Simulation summary

orthorhombic O2Pb (space group #62), biaxially strained by +1.5% in the (010) plane
functional: r2SCAN+D3(BJ)
remark: doubtful: the average over energy may be far from the value at the Fermi level itself, and can even change the other way
density of states within about 0.4 eV of the Fermi level: 0.558 states/eV per atom

Sc4NiIn3 (space group P4/mmm), no spin
functional: WC
density of states within about 0.4 eV of the Fermi level: 0.778 states/eV per atom

orthorhombic B8CrMo (space group #31), pressure: 8 GPa
functional: vdW-DF-cx
density of states within about 0.4 eV of the Fermi level: 0.109 states/eV per atom

La2Pd3PtAgGa3 (space group Cm)
functional: DFT (PBEsol)
density of states within about 0.4 eV of the Fermi level: 0.556 states/eV per atom